## monoclinic K3NaCu2As2 [Pm, monoclinic]
PBEsol results
volume per atom: 26 Å3/atom

## Hf3TaC4 [Pmmm]
PET-OMat-S (machine-learned potential) results
volume per atom: 12 Å3/atom

## hexagonal YPd2Al [P6_3/mmc, hexagonal]
r2SCAN+SOC results
volume per atom: 19 Å3/atom

## tetragonal Mn3PtAs [P-4m2, tetragonal]
PBEsol results
volume per atom: 18 Å3/atom

## tetragonal Rb2ClBr [P4/mmm, tetragonal]
HSE06 results
volume per atom: 40 Å3/atom

## monoclinic PdCu2 [C2/m, monoclinic], at 4 GPa
r2SCAN+D3(BJ) results
volume per atom: 12 Å3/atom

## hexagonal RuCu3 [P-6m2, hexagonal]
r2SCAN+SOC results
volume per atom: 12 Å3/atom

## monoclinic TaWRu4Rh2 [C2/m, monoclinic]
r2SCAN+SOC results
volume per atom: 14 Å3/atom

## monoclinic Ag3In2GaS6 [C2/m, monoclinic]
PBEsol results
remark: doubtful: it relaxed to a cell whose proportions differ from the given one's by over 8%
volume per atom: 22 Å3/atom

## ZrPtZn [P-62m]
HSE06 results
volume per atom: 17 Å3/atom

## cubic TiCoRuCu [F-43m, cubic]
MACE-MPA-0 (machine-learned potential) results
volume per atom: 13 Å3/atom

## monoclinic Y3LuCo4 [Cm, monoclinic], at 5 GPa
r2SCAN+SOC results
volume per atom: 19 Å3/atom